At the r2SCAN level, a (11-20)-oriented surface of LaFeSi2 in R-3m (5.9-Å-thick slab) (remark: doubtful) shows a work function of 3.73 eV.

At the HSE06 level, a (11-20)-oriented surface of IrCo2 in P-6m2 (3.9-Å-thick slab) (remark: not the ground state) shows a work function of 4.49 eV.